A (110) slab of Au5Cu3 (P4/mmm, no. 123) (4.0 Å thin film) was studied in HSE, where its work function φ equals 5.1 eV.
Within optB88-vdW, Sr2Pt3AuAs4 (P-4m2, no. 115) is found to have an electronic density of states near the Fermi level (within about 0.4 eV) of 0.398 states/eV per atom.
A (11-20) slab of ordered CaAuAs0.5Sb0.5 (P3m1, no. 156) (6.8 Å thin film) was studied in HSE, where its calculated E_g equals 1.7 eV.
Within GGA-PBEsol, the neutral Ge vacancy in Mn2Ni3Ge (R-3m, no. 166) (24-atom host supercell) is found to have an electronic density of states near the Fermi level (within about 0.4 eV) of 0.780 states/eV per atom, a spin polarization P close to the Fermi level of -20.23 %, a net spin magnetisation per cell of 33.64 μB and a maximum local spin moment of 3.674 μB.
The neutral Mo vacancy (next to 10 Mo and 4 Ta) in TaMo2 (P4/mmm, no. 123) (Ta-rich limit, 24-atom supercell) was studied in r²SCAN+rVV10 (remark: doubtful: it includes the strain energy of another functional's geometry), where its ΔE_f equals 3.7 eV.
LuNiIn2 (Cmcm, no. 63) was studied in SOGGA, where its calculated E_g equals 0.0 eV.
Ga replacing Pb in In2PbCl2Br2 (P-1, no. 2) (1 out of 5) was studied in PET-OMAD-S (machine-learned potential) (remark: doubtful: it includes the strain energy of another functional's geometry), where its substitutional energy equals 1.1 eV.
A (11-20) slab of ZnHfN2 (R-3m, no. 166) (6.6 Å thin film) was studied in HSE, where its mean nearest-neighbour distance equals 1.869 angstrom, its height difference between the highest and lowest nuclei in the film equals 5.282 angstrom and its minimum atomic pair distance r_min equals 1.806 angstrom.